First-principles data

formula  symmetry  case  method  remark  workfunction [eV]
ZrNiCuAl  P6̄m2  (112̄0) surface, film 10.3 angstroms in thickness  LDA  -  4.57
V₄W₅  C2/m  (001) surface, film 19.5 angstroms in thickness  PBEsol  -  3.70
CoSn₄  P4/nbm  (100) surface, film 9.3 angstroms in thickness  r2SCAN  -  4.30
MgScHf  -  slab cut parallel to the (100) plane, ca. 8 Å thick  LDA  -  2.86
Zr3Se4Te2  -  neutral Se vacancy (site 1 of 2) in a sheet, 27-atom cell  LDA  -  5.04
Ba₃Au₃Ag₂  Cmcm  (010) surface, film 11.6 angstroms in thickness  HSE06  -  2.14
Hf₃Ru₂Ni  P4/mmm  (110) surface, film 9.0 angstroms in thickness  optPBE-vdW  -  4.39
NiBi2O6  P42/mnm  (001) surface, 9.8 Å film  HSE06  doubtful  5.80